Simulation summary

Within r²SCAN, cubic SrHfO₃ is found to have a V/N of 13.8 Å3/atom. Within MACE-MPA-0 (machine-learned potential), TiNbMoSi6 in P2 is found to have a V/N of 14.1 Å3/atom. BaBi2HfO6 in R32 (at 6 GPa) was studied in MACE-MPA-0 (machine-learned potential), where its V/N equals 16.1 Å3/atom. MgCdSe2 in P3m1 was studied in PBE, where its V/N equals 28.4 Å3/atom.